r2SCAN-D4//ωB97X-D3(BJ) gives the gas-phase dissociative electron attachment e⁻ + SiH3(hfac) → SiH2(hfac) + H⁻ (hfac: hexafluoroacetylacetonato) (remark: not checked against measurements) a thermochemical threshold at 0 K of 0.83 eV.

r2SCAN-D4//PBE0-D3(BJ) predicts that the gas-phase reaction Li(OtBu) → Li(OH) + Me2C=CH2 (remark: not checked against measurements) has a ΔH_rxn at 298 K of 69.3 kJ/mol.

scalar-relativistic ωB97M-V predicts that the potassium–osmium neutral-atom pair in isolation (pair energy minus the sum of the isolated-atom energies, lowest state found) (remark: not checked against measurements; lacks spin-orbit coupling, which matters here) has a two-body interaction energy at 1 Å separation of 141.6 eV, a two-body interaction energy at 1.1 Å separation of 89.88 eV, a two-body interaction energy at 1.2 Å separation of 57.98 eV, a two-body interaction energy at 1.3 Å separation of 37.68 eV, a two-body interaction energy at 1.4 Å separation of 24.38 eV and a two-body interaction energy at 1.5 Å separation of 15.42 eV.

ωB97M-V/C-PCM//B3LYP-D4 predicts that the aqueous SiH3-NHSiH3 + HF2⁻ reaction (Si–N cleavage, cluster model of hydrogen-rich nitride or polysilazane) (3 additional explicit water molecules, 1 M etchant, associative mechanism) (remark: this method missed its lab check; ωB97M-V's Si-N barriers are far below those from measured etch rates) has a Gibbs free energy barrier at 25 °C (largest rise from the reactants or any preceding minimum) of 54.4 kJ/mol and a log10(k_Eyring/s⁻¹) per bond at 25 °C with 1 mol/L etchant of 3.3.